| crystal | case | functional | remark | quadrupole coupling C_Q of ¹¹⁵In [MHz] |
|---|---|---|---|---|
| amorphous InGaZnO4 of low density (5.24 g/cm³) | In atom (bonded to 5 O at 2.05 to 2.23 Å), defect-free, quenched sample 2 | HSE06 on r2SCAN geometries | such values missed their lab check, which had only other elements; a learned potential made the glass | 253 |